Calculated properties

Task: estimate the r2SCAN meta-GGA result for Zn3BeTe4 [P-43m, no. 215] (+1.5% biaxial strain in the (001) plane).
Answer: density 5.421 g/cm³, mean distance to the nearest neighbour 2.556 Å, shortest distance from Be to its first shell of neighbours 2.500 Å, longest distance from Be to its first shell of neighbours 2.500 Å and strain normal to the (001) plane -1.541 %

Q: What does GGA-PBEsol give for InHg2RbSe4 [I222, no. 23] (on the lattice of CsHg2InSe4) (remark: without LO-TO splitting)?
A: The highest zone-center phonon frequency is 240 cm⁻¹.